First-principles data

| Formula | Space group | Case | Functional | Remark | Effective mass of electrons [m₀] |
|---|---|---|---|---|---|
| ScSb3Se2Te4 | Pm | sheet, 2 layers | PBE+D3(BJ) | - | 0.16 |
| Ga8S4SeTe3 | - | two-dimensional crystal | r²SCAN | - | 0.22 |
| Ga2In4SSe5 | Cm | - | PBE+D3(BJ) | - | 0.09 |
| MgCdZn2O4 | Pm | - | GGA-PBE | - | 0.16 |
| NbO8ScTaY | P2 | - | GGA-PBEsol | doubtful | 2.71 |
| Cd3Se3TeZn | Amm2 | - | GGA-PBEsol | - | 0.06 |
| FHfN | Pmn2_1 | - | GLLB-SC | doubtful | 0.90 |
| Ge2S5SbSc | P3m1 | two-dimensional crystal, 1 monolayer | revTPSS | - | 0.97 |
| Ge2HfO8Zr | P2 | - | GGA-PBE | - | 0.63 |
| Br5ClCu6 | P31m | - | GGA-PBE | - | 0.15 |
| BrClN2Ti2 | Pmm2 | - | DFT-LDA | - | 0.26 |
| Al5GaN5P | Cm | - | GGA-PBEsol | - | 0.36 |
| MoO3-II | P21/m | sheet, 2 layers | vdW-DF2 | - | 0.72 |
| SSe7W4 | Cm | - | rev-vdW-DF2 | - | 0.52 |
| MgCdSnGeO6 | R3 | - | GGA-PBEsol | - | 0.23 |
| Cd5HgS3SeTe2 | Pm | - | revPBE+D3(BJ) | - | 0.07 |
| AlO4ScZn | R3m | - | GGA-PBEsol | - | 0.31 |
| CdMg5SeTe5 | Cm | - | GGA-PBEsol | - | 0.17 |
| PbSe | - | two-dimensional crystal | GGA-PBE | - | 0.13 |
| B2GaN6Sc3 | Cm | - | GGA-PBE | - | 1.55 |
| Cd3S4TeZn2 | I-4m2 | - | r²SCAN | - | 0.14 |
| Bi4GeSnTe8 | C2/m | - | rev-vdW-DF2 | - | 0.12 |
| Ba2O6PbZn3 | C2 | - | GGA-PBE | - | 0.65 |
| Al10InN12Y | P-1 | - | GGA-PBEsol | - | 0.51 |